Computed values

amorphous Ta2O5 surface with an OH density of 4.7 nm⁻², reaction [C2H3O2]* + MoO2Cl2 → Cl* + [C2H3O2]MoO2Cl* at a full inhibitor layer of acetic acid (bound by AcOH + OH* → C2H3O2* + H2O; 3.9 per nm²), less one molecule per cell,, supercell area of 1.27 nm² / ωB97M-V//r2SCAN+rVV10 (remark: not checked against measurements; in the adsorbed product the ligand only bridges to the surface; one patch of a glass that a learned potential made; the slab has a lower form) / reaction energy (from the separated reactants to the adsorbed products) -1.31 eV
Si(NH2)(OH)2-NH2 in water, initial state, bond at the dash not yet attacked / ωB97M-V/SMD//B3LYP-D4 / Si-N Wiberg bond order (bond to the leaving group) 0.83 / intrinsic atomic orbital charge on the central Si 1.85 e / intrinsic atomic orbital charge on the leaving N -1.07 e / HOMO energy -9.861 eV / LUMO energy (may be a diffuse state) 0.706 eV
gaseous iPr, name: isopropyl radical / binary-encounter-Bethe (BEB) theory on Hartree-Fock orbitals with an ωB97M-V threshold / peak total electron-impact ionization cross section 8.37 Å²
bilayer-stepped 4H-SiC(000-1), otherwise H-saturated, reaction SiCl3CH3(g) → SiCl2CH3* + Cl* (dissociative adsorption; SiCl2CH3 goes to the C atom and Cl to the Si atom) at an atom of a step's edge and a top atom bonded to it (bare Si and bare C), surface supercell of 2.62 nm² / RPBE//r2SCAN+rVV10 (remark: r2SCAN+rVV10 missed its lab check on barriers) / activation barrier (from the adsorbed state) 0.46 eV / transition-state energy (relative to the separated reactants) 0.62 eV / reverse barrier 2.41 eV / overall barrier (largest rise from any state to a later one) 0.62 eV
non-polar orthorhombic (Pbcn) HfO2 with Ba on 3.12% of the cation sites and compensating vacancies on 1.56% of the O sites, stress-free, one quasi-random Hf31BaO63 cell / PBEsol (remark: not checked against measurements) / energy relative to the polar Pca21 phase 69.0 meV per formula unit
clean Mo(110), MoCl5 adsorbed on a full inhibitor layer of acetylacetone (enol) (bound by Hacac → C5H7O2* + ½ H2; 3.3 per nm²), A = 1.54 nm², P = 10 Pa / transition-state theory on r2SCAN+rVV10 (remark: not checked against measurements; each molecule is taken to wait as the bound ion; the adsorbed precursor is ionized, so this holds only at about one per cell; with estimated vibrations) / log10 of the equilibrium fractional coverage by the intact molecule, ignoring reactions (400 °C) -0.1
gaseous MgCp(NCO)⁺, doublet, cation of: (cyclopentadienyl)(isocyanato)magnesium / ωB97X-D3(BJ) / Hirshfeld charge on the Mg atom 0.76 e / Hirshfeld charge on the cyclopentadienyl ligand 0.62 e / Hirshfeld charge on the isocyanato ligand -0.38 e / Hirshfeld spin population on the Mg atom 0.06 / Hirshfeld spin population on the cyclopentadienyl ligand 0.93 / Hirshfeld spin population on the isocyanato ligand 0.01
low-density a-InGaZnO4 (ρ = 4.75 g/cm³), Zn atom (neighbours O at 1.92 and 1.94 Å; H at 1.53 Å; nearest metal Zn at 2.87 Å; 1.53 Å from the defect) at an O vacancy holding one H (charge -1; as H on metal; the missing O was bonded to 2 In and 1 Zn; nearest metals In at 1.4 Å, In at 2.4 Å, Zn at 2.6 Å, Ga at 3.1 Å and In at 3.7 Å) / r2SCAN (remark: such values missed their lab check; a learned potential made the glass; metals trap two of the electrons, and in HSE06 such forms are almost never as stable as charge +1) / quadrupole coupling C_Q of ⁶⁷Zn 51.8 MHz / field-gradient asymmetry η 0.63
pseudomorphic V/Au(110) / rev-vdW-DF2 (remark: the same calculation in r2SCAN+rVV10 missed its lab check on wetting; the program warned about an electronic state) / binding energy per atom of the first monolayer against free atoms (positive if bound) 4.61 eV
amorphous WO3, OH coverage 4.1 nm⁻² (native WOx model), reaction O-H* + Ru(EtCp)2 → O-Ru(EtCp)* + EtCpH (Ru(EtCp)2 = bis(ethylcyclopentadienyl)ruthenium) at a full inhibitor layer of acetic acid (bound by AcOH + OH* → C2H3O2* + H2O; 3.4 per nm²), A = 1.46 nm², P = 10 Pa / transition-state theory on HSE06-D3(BJ)//r2SCAN+rVV10 (remark: not checked against measurements; from a constrained structure, not a true saddle; its electronic state is in doubt; one patch of a glass that a learned potential made; with estimated vibrations) / log10 of the net rate per site in s⁻¹, ignoring competing reactions (150 °C) -32.9 / log10 of the net rate per site in s⁻¹, ignoring competing reactions (250 °C) -26.8 / log10 of the net rate per site in s⁻¹, ignoring competing reactions (350 °C) -22.7
amorphous SiO2 with 4.1 F per nm², Cl atom (bonded to Si of the surface) of reacted MoOCl4 (split into Cl3MoO (on O) and Cl (on Si)), coverage 0.69 per nm² / r2SCAN ΔSCF on r2SCAN+rVV10 geometries (remark: not checked against measurements; one small patch, and a learned potential made the glass; the surface is metastable, as it has a lower form; other products may be lower) / core-level Cl 2p3/2 binding-energy shift (relative to Cl bonded to Mo in gaseous MoOCl4) 0.26 eV / initial-state part of the Cl 2p3/2 shift (relative to Cl bonded to Mo in gaseous MoOCl4) 0.29 eV / final-state (screening) part of the Cl 2p3/2 shift (relative to Cl bonded to Mo in gaseous MoOCl4) -0.03 eV
clean Si0.25Ge0.75(001)-2×1, gain peak (mostly the Si-H stretch of SiH bonded to two Ge and Si) in the infrared difference spectrum (after less before, reacting groups only, field normal to the surface, 20 cm-1 line width) of the step SiH2Cl2(g) → SiHCl2* + H* (at the two atoms of one dimer (bare Si and bare Si)), 2.5 nm² cell / r2SCAN+rVV10 (remark: the product may have lower forms) / harmonic wavenumber 2158 cm-1
gas-phase ion-pair dissociation e⁻ + WHCl3 → WCl3⁺ + H⁻ + e⁻ / CCSD(T)//ωB97X-D3(BJ) (remark: not checked against measurements; a ground state's spin is unsure) / thermochemical threshold energy at 0 K 10.33 eV
Ir_2 cluster on the clean ZrN(100) surface, lowest total energy among the structures sampled, no cluster-surface reaction / r2SCAN+rVV10 (remark: this method missed its lab check) / binding energy per atom against isolated adatoms (positive if bound) 0.29 eV / energy to detach one atom as an isolated adatom 0.58 eV / energy per atom relative to the bulk metal 1.54 eV / binding energy per atom against free atoms (positive if bound) 6.04 eV
amorphous oxide with a metal composition of In:Ga:Zn = 2:1:2, Zn atom (bonded to 4 O at 1.94 to 2.08 Å), pristine, quenched model 4 / HSE06 on r2SCAN geometries (remark: such values missed their lab check; a learned potential made the glass) / quadrupole coupling C_Q of ⁶⁷Zn -26.3 MHz
atomic Si adsorbed on Si-terminated MnP-type RhSi(011) (axes b < a < c) / rev-vdW-DF2 (remark: this method missed its lab check) / formation energy (against SiH4(g) and H2(g)) -0.57 eV
aqueous cleavage of the Si-B bond of Si(OH)3-BH3⁻ (a cluster model of boron-doped silicon) by OH⁻, 3 further explicit waters, etchant at 1 mol/L, a second alternative to the lowest path found, direct path with no adduct / DLPNO-CCSD(T)/CBS//B3LYP-D4 plus ωB97M-V/SMD solvation (remark: this method missed its lab check; continuum solvation is poor at so high a charge) / Gibbs energy barrier at 25 °C (largest rise from the reactants or any minimum reached first) 164.9 kJ/mol
the gas-phase dissociative ionization e⁻ + Si(nPr)Cl2 → Si(nPr)Cl⁺ + Cl + 2 e⁻ / CCSD(T)//ωB97X-D3(BJ) (remark: not checked against measurements) / thermochemical threshold energy at 0 K 11.61 eV
rutile modification of TiO2, (101) film at -3% biaxial strain, space group P21/c, the ideal rutile cell's axes / PBEsol (remark: the same calculation in r2SCAN+rVV10 missed its lab check; r2SCAN+rVV10 missed a lab check of how strain shifts anatase's soft mode; undoped rutile TiO2 comes out much too soft) / soft-mode frequency along a 87 cm-1 / soft-mode frequency along b 75 cm-1 / soft-mode frequency along c 87 cm-1 / soft-mode share of the ionic permittivity along a 0.82 / soft-mode share of the ionic permittivity along b 0.32 / soft-mode share of the ionic permittivity along c 0.72
the gas-phase dissociative electron attachment e⁻ + Rh(hfac)(cod) → Rh(hfac)⁻ + cod, cod: 1,5-cyclooctadiene, hfac: hexafluoroacetylacetonato / PBE0-D3(BJ)//ωB97X-D3(BJ) (remark: not checked against measurements) / thermochemical threshold energy at 0 K 2.11 eV
cubic LuB12 (lutetium boride) (Fm-3m), r2SCAN-optimized geometry / LAK + Boltzmann transport with a constant mean free path (remark: the same calculation in r2SCAN missed its lab check) / ordinary weak-field Hall coefficient at 295 K (negative if electron-like) -4.65 ×10⁻¹⁰ m³/C
wurtzite-structure AlN with 41.7% of its cation sites occupied by Gd, zero stress, one Al28Gd20N48 special quasirandom structure (SQS) / HSE06 (remark: the same calculation in r2SCAN+rVV10 missed its lab check) / electromechanical coupling kt² 13.6 %
alpha-Al2O3, pair made of substitutional carbon on the oxygen site and substitutional carbon on the oxygen site, charge -2, C1 symmetry, local vibrational mode: the highest of 2 found about its light atoms, shared by the defect's C and C / PBEsol at r2SCAN's lattice (remark: its lab check passed, but had no case like this) / harmonic wavenumber 991 cm-1
the gas-phase ion-pair formation e⁻ + RuI2 → RuI⁺ + I⁻ + e⁻ / CCSD(T)//ωB97X-D3(BJ) (remark: not checked against measurements) / thermochemical threshold energy at 0 K 7.58 eV